Computed values

1. AgYSe$_{2}$ (P2$_{1}$2$_{1}$2$_{1}$), Se$_{i}$ center, growth conditions giving the lowest defect formation energy: r2SCAN with HSE06 band edges (remark: further charges may be stable) defect formation energy with E$_{F}$ halfway between the VBM and CBM 0.85 eV
2. FeMoTa$_{4}$(1 0 0) slab (P4/mmm), terminated by half a plane of Ta$_{2}$Mo, with Ta$_{2}$Fe beneath: r²SCAN average surface stress (f$_{xx}$ + f$_{yy}$)/2 (positive in tension) 2.3 N/m
3. 2H-MoS$_{2}$ (P6$_{3}$/mmc), Cl$_{S}$–Ti$_{Mo}$ pair: r²SCAN pair binding energy for (Cl$_{S}$-Ti$_{Mo}$)$^{×}$ formed from Cl$_{S}^{•}$ + Ti$_{Mo}$′ (> 0 is attractive) 0.96 eV, pair binding energy for (Cl$_{S}$-Ti$_{Mo}$)′ formed from Cl$_{S}^{•}$ + Ti$_{Mo}$′′ (> 0 is attractive) 1.35 eV
4. Be$_{2}$Si$_{2}$As$_{3}$P(1 1 $\bar{1}$) slab (C2), SiAs-terminated, with BeAs beneath, from the bulk band edges: HSE IP 5.68 eV